Computed values

r2SCAN meta-GGA gives BaBi2O5 [Cmcm] a width of the hyperbolic range of photon energy of 0.62 eV, a chroma C* of 18, a lightness L* of 53, a redness a* of 15, a yellowness b* of 9 and a share of sunlight that a flat surface absorbs of 73 %.
r2SCAN meta-GGA gives hexagonal Ti3SiN2 [P6_3/mmc, No. 194] a width of the hyperbolic range of photon energy of 0.00 eV, a chroma C* of 9, a lightness L* of 83, a redness a* of 1, a yellowness b* of 9 and a least plasma energy over polarisations of 3.05 eV.
r2SCAN meta-GGA predicts that tetragonal ZrSiS [P4/nmm, No. 129] has a width of the hyperbolic range of photon energy of 0.34 eV, a chroma C* of 3, a lightness L* of 73, a redness a* of -1, a yellowness b* of 2 and a least plasma energy over polarisations of 1.07 eV.
r2SCAN+rVV10 predicts that orthorhombic In2Sn3Bi2 [Pnnm, No. 58] has a width of the hyperbolic range of photon energy of 0.00 eV, a chroma C* of 1, a lightness L* of 93.2, a redness a* of 0.00, a yellowness b* of 1 and a least plasma energy over polarisations of 4.08 eV.
r2SCAN meta-GGA gives hexagonal Mg4Pt2GaGe [P-6m2, No. 187] a width of the hyperbolic range of photon energy of 0.31 eV, a chroma C* of 6, a lightness L* of 78, a redness a* of 2, a yellowness b* of 5 and a least plasma energy over polarisations of 1.10 eV.
r2SCAN+rVV10 predicts that trigonal InSb4Te7 [P-3m1, No. 164] has a width of the hyperbolic range of photon energy of 0.00 eV, a chroma C* of 4, a lightness L* of 86, a redness a* of -1, a yellowness b* of -4 and a least plasma energy over polarisations of 0.89 eV.
r2SCAN meta-GGA predicts that orthorhombic ZrTi2N [Cmmm, No. 65] has a width of the hyperbolic range of photon energy of 0.00 eV, a chroma C* of 7, a lightness L* of 80, a redness a* of -1, a yellowness b* of 7 and a least plasma energy over polarisations of 2.71 eV.
r2SCAN meta-GGA predicts that orthorhombic Sc3NiC4 [Immm, No. 71] has a width of the hyperbolic range of photon energy of 0.23 eV, a chroma C* of 7, a lightness L* of 71, a redness a* of 2, a yellowness b* of 7 and a least plasma energy over polarisations of 1.61 eV.
r2SCAN+rVV10 predicts that monoclinic RbRhBi3 [P2_1/m, No. 11] has a width of the hyperbolic range of photon energy of 0.00 eV, a chroma C* of 1, a lightness L* of 72, a redness a* of 1, a yellowness b* of 0.0 and a least plasma energy over polarisations of 1.25 eV.
r2SCAN meta-GGA gives tetragonal Fe4Pt5 [I4/mmm, No. 139] a width of the hyperbolic range of photon energy of 0.00 eV, a chroma C* of 2, a lightness L* of 84, a redness a* of 1, a yellowness b* of 1 and a least plasma energy over polarisations of 5.20 eV.
r2SCAN meta-GGA gives hexagonal Sc4InN3 [P6_3/mmc, No. 194] a width of the hyperbolic range of photon energy of 0.51 eV, a chroma C* of 12, a lightness L* of 66, a redness a* of 1, a yellowness b* of 12 and a least plasma energy over polarisations of 0.92 eV.
r2SCAN meta-GGA predicts that rhombohedral Fe5Co2 [R-3m, No. 166] has a width of the hyperbolic range of photon energy of 0.00 eV, a chroma C* of 2, a lightness L* of 78, a redness a* of 1, a yellowness b* of 1 and a least plasma energy over polarisations of 6.11 eV.
r2SCAN meta-GGA gives orthorhombic TiNb3C4 [Cmmm, No. 65] a width of the hyperbolic range of photon energy of 0.00 eV, a chroma C* of 4, a lightness L* of 66.7, a redness a* of 4, a yellowness b* of 1 and a least plasma energy over polarisations of 6.37 eV.
r2SCAN meta-GGA gives orthorhombic Nb3Pd [Cmmm, No. 65] a width of the hyperbolic range of photon energy of 0.00 eV, a chroma C* of 6, a lightness L* of 84.1, a redness a* of 2, a yellowness b* of 6 and a least plasma energy over polarisations of 4.65 eV.
r2SCAN meta-GGA gives rhombohedral Mn3CoSi4 [R3, No. 146] a width of the hyperbolic range of photon energy of 0.00 eV, a chroma C* of 2, a lightness L* of 74, a redness a* of -1, a yellowness b* of 2 and a least plasma energy over polarisations of 1.93 eV.
r2SCAN meta-GGA predicts that orthorhombic Mn2CoGa [Imm2, No. 44] has a width of the hyperbolic range of photon energy of 0.00 eV, a chroma C* of 2, a lightness L* of 79, a redness a* of 0.00, a yellowness b* of 2 and a least plasma energy over polarisations of 0.98 eV.